Calculated properties

SrIn0.25Y1.75O4 (Pnma), random alloy | r²SCAN | mixing energy 7.3 meV/atom | interaction parameter 0.234 eV per shared site | density 5.51 g/cm³ | volume above Vegard's law 0.1 %
H12 K2 N6 Sn1 (R-3), V_{H}, site 18f at 0.04 0.76 0.3 | HSE06 | transition level above valence band (+1/0) 2.15 eV | transition level below conduction band (+1/0) 1.69 eV | transition level above valence band (0/-1) 2.79 eV | transition level below conduction band (0/-1) 1.05 eV
Ba3Ta6Si4O26 (P-62m), (0001) surface, ending in 6 O over 3 Ta and, on the other side, ending in Ba3O3 over 6 O | r²SCAN | mean surface energy 1.14 J/m² | filled surface states above valence top 1.39 eV | mean tensile surface stress averaged over directions 1.7 N/m
baddeleyite (zirconium(IV) oxide), Ti_{Zr}-Ga_{Zr} | r²SCAN | binding energy (positive if they attract) (Ga_Zr(0) + Ti_Zr(0) → Ga_Zr–Ti_Zr(0)) 0.20 eV | binding energy (positive if they attract) (Ga_Zr(-1) + Ti_Zr(0) → Ga_Zr–Ti_Zr(-1)) 0.12 eV | binding energy (positive if they attract) (Ga_Zr(-1) + Ti_Zr(-1) → Ga_Zr–Ti_Zr(-2)) -0.10 eV | binding energy (positive if they attract) (Ga_Zr(-1) + Ti_Zr(-2) → Ga_Zr–Ti_Zr(-3)) -0.20 eV
BiIn2Se4 (P4/nnc), Cl on Se's site | DD-RSH-CAM | transition level above valence band (+1/-1) 1.97 eV | transition level below conduction band (+1/-1) 0.54 eV
Ca2 In1 N1 (Cmcm), (021) surface, outermost layer a half layer of Ca, subsurface N | r²SCAN | surface energy 0.79 J/m2
hafnium(IV) sulfide (R-3m), S_{i} | r2SCAN+rVV10 with HSE06 band edges | zero phonon line (electron capture at charge +2) 1.01 eV | relaxation energy (electron capture at charge +2) 0.90 eV | mean phonon energy (electron capture at charge +2) 22 meV | classical barrier to nonradiative capture (electron capture at charge +2) 0.00 eV
Hf1 Mg6 S8 (Fm-3m), (210) surface, outermost layer Mg2HfS4, subsurface Mg4S4, from the bulk band edges | r²SCAN | electron affinity 3.35 eV